Calculations on CoNi8 (I4/mmm) with DFT-r2SCAN yield a theoretical band gap of 0.0 eV.
With DFT-PBEsol, we obtain for cubic scandium gallium oxide Sc₃GaO(110) (Pm-3m, #221) a surface energy of 1.6 J/m2.
With DFT-r2SCAN, we obtain for Mg3Rh4Al (I41/amd) a resistivity at 300 K of a square wire 8 nm wide in r2SCAN, with any correction for spin-orbit coupling of 15.8 μΩ cm, a Drude lifetime of the electrons at 300 K in r2SCAN, with any correction for spin-orbit coupling of 25.6 fs, a phonon-limited resistivity at 77 K by Ziman's formula in r2SCAN, with any correction for spin-orbit coupling of 0.80 μΩ cm, a plasma energy in r2SCAN, with any correction for spin-orbit coupling of 6.02 eV, a rise of the phonon-limited resistivity with temperature at 300 K in r2SCAN, with any correction for spin-orbit coupling of 0.367 % per K and a ratio of the highest to the lowest resistivity by direction in r2SCAN, with any correction for spin-orbit coupling of 1.00.
With r2SCANh, we obtain for Hf3ON3 (I-43m) a density of 10.70 g/cm³ and an energy above competing phases of 114 meV/atom.
Calculations on orthorhombic MnCaSiS₄ (Cmcm, #63) with DFT-HSE06 yield a theoretical band gap of 2.9 eV.
With Boltzmann equation in r2SCAN+U, we obtain for rhombohedral magnesium manganese oxide Mg₄MnO₅ (R-3m, #166) (remark: without scattering by spins) a ratio of the best direction's lattice thermal conductivity to the worst's at 300 K by the Boltzmann equation in r2SCAN+U of 1.86, a lattice thermal conductivity in its worst direction at 300 K by the Boltzmann equation in r2SCAN+U of 9.02 W/(m K), a mean lattice thermal conductivity at 300 K by the Boltzmann equation in r2SCAN+U of 14.18 W/(m K) and a mean lattice thermal conductivity in r2SCAN+U at 300 K in grains of 20 nm of 8.1 W/(m K).
With DFT-r2SCAN, we obtain for monoclinic zirconium niobium carbide ZrNb₅C₅ (C2/m, #12) a density of 7.47 g/cm³, an energy above competing phases of 48 meV/atom, a cohesive energy of 7.61 eV/atom and a states at Fermi level of 0.33 per eV per atom.
With HSE06+D3, we obtain for orthorhombic IrSbS₃ (Pnma, #62) a magnetic moment of 0.0 μB/atom.